At the HISS level, 1T-CCl₂Sc₂ shows a calculated electronic band gap of 2.03 eV. According to HSE06 hybrid DFT, monoclinic C₂H₈N₆NiS₂ in P2₁/c (P = 4 GPa) has a calculated electronic band gap of 3.24 eV. According to HSE06+D3(BJ), trigonal F₂GeO₆P₂ in P3̄ (constrained to the SnP₂O₆F₂ lattice) has a calculated electronic band gap of 6.72 eV. At the GAM level, rhombohedral B₄MoW in R3m shows a calculated electronic band gap of 0.00 eV. At the DFT (PBEsol) level, tetragonal Al₄MnPd₅ in P4/mmm (remark: not the ground state) shows a calculated electronic band gap of 0.00 eV. At the WC level, trigonal Ga₂Ir₂ScSr in P3̄m1 shows a calculated electronic band gap of 0.00 eV. At the sX-LDA level, monoclinic BCuSSe in Cc ((100) in-plane biaxial strain of +1.6%, no out-of-plane cell relaxation) shows a calculated electronic band gap of 2.42 eV. According to PBEsol+U, wolframite nickel tungstate (udud magnetic order) has a calculated electronic band gap of 2.84 eV. As measured, NiWO4 (wolframite, P2/c) has a band gap of 2.97 eV.